Within MEAM (force field), cubic Mn-Ni compound Mn3Ni (space group Pm-3n) is found to have a softest optical mode frequency at q = 0 (negative if unstable) of 99.28 cm⁻¹.
cubic lutetium manganese selenide LuMn6Se8 (space group Fm-3m) ([111] axis strained uniaxially by -1%) was studied in DFT (r2SCAN) (remark: not the ground state), where its cell volume per atom equals 30.8 A^3/atom.
hexagonal niobium lead carbide Nb2PbC (space group P6_3/mmc) was studied in AM05 (remark: doubtful: it includes the strain energy of another functional's geometry), where its formation energy per atom equals -0.35 eV/atom.
tetragonal Co-Al-Cu compound Co5AlCu (space group I4mm) (+0.8% equibiaxial strain in (001)) was studied in EV93, where its total magnetic moment per atom equals 1.01 μB/atom.
tetragonal barium strontium oxide BaSrO2 (space group P4/mmm) was studied in hybrid DFT (HSE06), where its calculated bandgap energy equals 3.57 eV.
Within DFT (r2SCAN), triclinic palladium gallium bromide PdGaBr6 (space group P-1) is found to have a formation energy per atom of -0.61 eV/atom.
monoclinic cadmium magnesium tungsten oxide Cd2MgWO6 (space group P2_1/c) was studied in DFT-PBEsol, where its strong-absorption edge at α = 10 × 10⁴ cm⁻¹ equals 2.979 eV, its R(589 nm) equals 21.99 %, its refractive index at 589 nm equals 2.766, its Im(ñ) at 589 nm equals 0.000, its refractive index at 193 nm equals 1.527 and its Im(ñ) at 193 nm equals 0.844.
Within hybrid DFT (HSE06), Rb3SbF6 (space group R3) is found to have a formation energy per atom of -2.68 eV/atom.
Within SCAN, tetragonal cesium osmium oxide Cs3OsO4 (space group I4/mmm) (remark: doubtful: it includes the strain energy of another functional's geometry) is found to have a formation energy per atom of -1.49 eV/atom.
Within DFT (LDA), Pb2ZrTiO6 (space group Pmm2) (-0.75% biaxial strain in the (001) plane) (remark: doubtful) is found to have a directionally averaged hole effective mass (harmonic mean) of 0.484 m_e.
ScGe2InTe5 (space group P3m1) was studied in rev-vdW-DF2, where its cell volume per atom equals 29.0 A^3/atom.
Within DFT-PBEsol, tetragonal barium copper tungsten oxide Ba2CuWO6 (space group I4/mmm) is found to have a total magnetic moment per atom of 0.09 μB/atom.